Simulation summary

compound & system & functional & remark & E(TS) w.r.t. isolated passivated site (q = 0) + gas-phase H2 [eV] \\
\hline
undercoordinated As with one dangling bond, two bonds to Ga and one to Al near the interface of Al2O3-capped, As-terminated GaAs(001) & 1.0 Å into the GaAs from interface 2, the lower As-terminated (001) face of GaAs against Al2O3, total charge 0, reaction: As-H + H′2 → As-H′ + HH′ & HISS & one path at one site in one model; more than one step, with one saddle converged; not checked against measurements & 1.89 \\